formula & symmetry & case & theory & remark & result \\
\hline
Al & Fm-3m & under a constant hydrostatic pressure of 4 GPa, in tension along [111], other stresses relaxed, stress and strain counted from the hydrostatic state & DFT-r2SCAN & - & transverse strain perpendicular to the loading direction and to [1-10] at 1% tensile strain -0.3 %; transverse strain perpendicular to the loading direction and to [1-10] at 2.5% tensile strain -0.6 %; transverse strain perpendicular to the loading direction and to [1-10] at 5% tensile strain -1.2 %; transverse strain perpendicular to the loading direction and to [1-10] at 7.5% tensile strain -1.6 %; transverse strain perpendicular to the loading direction and to [1-10] at 10% tensile strain -2.0 %; transverse strain perpendicular to the loading direction and to [1-10] at 12.5% tensile strain -2.3 % \\
TiN & Fm-3m & in compression along [100], other stresses relaxed & DFT-r2SCAN & past the first instability in r2SCAN & transverse strain ε_[010] under an applied compressive strain of 14% 3.3 %; transverse strain ε_[010] under an applied compressive strain of 16% 3.9 %; transverse strain ε_[010] under an applied compressive strain of 18% 4.9 %; transverse strain ε_[010] under an applied compressive strain of 20% 5.7 %; transverse strain ε_[010] under an applied compressive strain of 22% 6.5 %; transverse strain ε_[010] under an applied compressive strain of 24% 7.7 % \\
cubic RuAl (ruthenium monoaluminide) & Pm-3m & pulled along [100] under a steady isostatic pressure of 4 GPa, otherwise free to deform, stress and strain zeroed after pressurization & DFT-r2SCAN & - & transverse strain perpendicular to the loading direction and to [010] at 15% tensile strain -4.0 %; transverse strain perpendicular to the loading direction and to [010] at 16.4% tensile strain -4.4 %; transverse strain perpendicular to the loading direction and to [010] at 17.5% tensile strain -4.8 %; transverse strain perpendicular to the loading direction and to [010] at 18.1% tensile strain -5.0 %; transverse strain perpendicular to the loading direction and to [010] at 18.8% tensile strain -5.3 %; transverse strain perpendicular to the loading direction and to [010] at 20% tensile strain -5.8 % \\
trigonal SiO₂ (silicon(IV) oxide) & P3₁21 & alpha-quartz, compressed in the [0001] direction with the remaining stresses relaxed to zero & DFT-r2SCAN & - & transverse strain ε_[2-1-10] under an applied compressive strain of 0.8% 0.1 %; transverse strain ε_[2-1-10] under an applied compressive strain of 2% 0.3 %; transverse strain ε_[2-1-10] under an applied compressive strain of 4% 0.7 %; transverse strain ε_[2-1-10] under an applied compressive strain of 6% 1.3 %; transverse strain ε_[2-1-10] under an applied compressive strain of 8% 2.1 %; transverse strain ε_[2-1-10] under an applied compressive strain of 10% 3.0 % \\